Computed values

compound, symmetry, system, functional, remark, result
TiHfPb₂O₆, "P4mm, #99", +1.5% biaxial strain in the (001) plane, MACE-MPA-0 (machine-learned potential), -, "energy relative to the unstrained cell 3.934 meV/atom; mean in-plane stress, positive in tension 3.065 GPa"
NiAs-type PtSn, P63/mmc, -2% uniaxial strain along [11-20], r2SCAN, doubtful: it includes the strain energy of another functional's geometry, energy relative to the unstrained cell -0.020 meV/atom
alpha-titanium, "P6₃/mmc, #194", +0.75% uniaxial strain along [0001], GFN1-xTB (tight binding), -, "energy relative to the unstrained cell 0.937 meV/atom; uniaxial stress, positive in tension 1.224 GPa"
fcc copper, -, +1% biaxial strain in the (001) plane, GFN1-xTB (tight binding), -, "energy relative to the unstrained cell 0.494 meV/atom; mean in-plane stress, positive in tension 0.564 GPa"